First-principles data

Calculations on the band of the twist of BH2 bonded to two Ge (one mode per cell) at the reacting site after the step BH3(g) + H* → BH2* + H2(g) (at a surface Ge atom next to Ge) on H-terminated Si(001)-(2×1) (slab model with a cell area of 2.4 nm²) with PBEsol (remark: not checked against measurements; the product may have lower forms; rough, from few k-points) yield an IR band intensity per simulation cell (sum over both field directions parallel to the surface) of 14 km/mol.
With ωB97X-D3(BJ), we obtain for the exchange reaction ScCl3(g) + Al(N(CH3)2)3(g) → Sc(N(CH3)2)Cl2(g) + Al(N(CH3)2)2Cl(g) a bond length r(Sc–Cl) (reactant 1, reacting bond) of 2.27 Å, a Sc–Cl Mayer bond order in the first reactant (reacting bond) of 1.09, a Sc Hirshfeld charge (first reactant) of 0.70 e, a R_Al–N (reacting bond in reactant 2) of 1.78 Å, a MBO of the reacting Al–N bond in reactant 2 of 1.11 and a q_Hirshfeld(Al) in reactant 2 of 0.58 e.
Calculations on a substitutional zinc impurity at the aluminum site in wurtzite aluminum nitride (spin magnetic moments of 1 and 0 μB in charge states 0 and -1, respectively) with r²SCAN + one-dimensional multiphonon theory with HSE06 coupling (remark: from an extrapolated curve; near or past the s-wave limit, so it only shows fast capture; such values missed their lab check badly, and real capture can be far faster) yield a σp (direct multiphonon, 300 K, q = -1) of 6.1e-13 cm².
With one-shot HSE06 on r²SCAN+rVV10 orbitals and geometries, we obtain for a vacuum-separated HfO2 (111) slab containing 5 cation layers and constructed from the monoclinic structure (space group P21/c) (3 H2O adsorbed on each surface per 49 Å² cell) (remark: not checked against measurements; sensitive to the arrangement of H; the k-mesh can miss a band edge) a χ (bulk CBM, two-surface average) of 1.65 eV.
With r²SCAN ΔSCF on r²SCAN+rVV10 geometries, we obtain for an O atom (bonded to C, and to Si of the surface) of intact adsorbed acetic acid on dried a-SiO2 with strained, exposed Si atoms and 1.4 free OH groups per nm² (adsorption density 0.69 nm⁻²) (remark: not checked against measurements; one small patch, and a learned potential made the glass; the surface is metastable, as it has a lower form; at best metastable, as a reacted form is lower) an O 1s binding energy shift relative to O bonded to C in gas-phase AcOH of 1.88 eV, an O 1s XPS shift due to initial-state effects, relative to C-bound O in AcOH vapor of 2.96 eV and a final-state contribution to the O 1s core-level shift relative to O bonded to C in gas-phase AcOH of -1.08 eV.
Calculations on the gas-phase reaction SnHBr3 → SnBr3 + H with ωB97M(2)//PBE0-D3(BJ) yield a ΔH_diss(298 K) of the bond of 285.0 kJ/mol.
With B2GP-PLYP-D3(BJ)//ωB97X-D3(BJ), we obtain for Br⁺ fragment ion production via e⁻ + BiBr3 → BiBr2 + Br⁺ + 2e⁻ in the gas phase (remark: not checked against measurements) a thermochemical onset at 0 K of 14.23 eV.
With r²SCAN+rVV10, we obtain for clean Si-Co-Si trilayer-terminated CoSi2(111) with adsorbed HCl (molecularly adsorbed at 0.91 per nm²) a closest-contact distance between adsorbate H and surface Co atoms not bonded to each other of 2.71 Å and a maximum adsorption-induced Cl–H bond length change of 0.019 Å.